Simulation summary

## ordered Ge<sub>0.25</sub>Si<sub>0.75</sub>O<sub>2</sub> [#149], P312 order with 38% unlike pairs
GGA-PBEsol results
formation energy: -2.6 eV per atom

## delta-ZrH2 [Fm-3m]
GGA-PBEsol results
formation energy: -0.7 eV per atom
expt.: ZrH2 (I4/mmm): formation enthalpy -38.9 kcal/mol (298 K, oxygen combustion calorimetry)

## Sc2AlInN4 [C2]
GGA-PBE results
remark: doubtful: it includes the strain energy of another functional's geometry
formation energy: -1.1 eV per atom

## ordered Ga<sub>0.5</sub>Al<sub>1.5</sub>O<sub>3</sub> [#155]
GGA-PBEsol results
formation energy: -2.8 eV per atom

## Rb2CuSbCl6 [P-3m1]
PET-OMat-S (machine-learned potential) results
formation energy: -1.4 eV per atom

## TiTeO<sub>4</sub> [#65]
GGA-PBE results
formation energy: -1.9 eV per atom

## Hf4N3 [I4/mmm]
SevenNet-0 (machine-learned potential) results
formation energy: -1.6 eV per atom

## BiLi<sub>6</sub>NaO<sub>6</sub> [#166]
revPBE+D3(BJ) results
remark: doubtful: it includes the strain energy of another functional's geometry
formation energy: -1.7 eV per atom

## ZrW2TaSi8 [C222]
PET-OMat-S (machine-learned potential) results
formation energy: -0.4 eV per atom

## CrLiCs<sub>2</sub>F<sub>6</sub> [#164]
PBE+U results
formation energy: -3.1 eV per atom

## Ti<sub>2</sub>Nb<sub>2</sub>CN [#6]
GGA-PBE results
formation energy: -0.9 eV per atom

## Sc2Nb2AuCu [Cm, No. 8]
PET-OMAD-S (machine-learned potential) results
formation energy: -0.1 eV per atom

## SbNbO<sub>4</sub> [#65]
TPSS results
remark: doubtful: it includes the strain energy of another functional's geometry
formation energy: -2.0 eV per atom

## RuCo<sub>2</sub>Sr<sub>5</sub>O<sub>10</sub> [#139]
PBE+U results
formation energy: -2.2 eV per atom

## TiZrBa<sub>2</sub>O<sub>6</sub> [#123], started as Pmm2
r²SCAN results
remark: doubtful: it includes the strain energy of another functional's geometry
formation energy: -3.5 eV per atom

## Al<sub>6</sub>NbTi [#12]
GGA-PBEsol results
formation energy: -0.4 eV per atom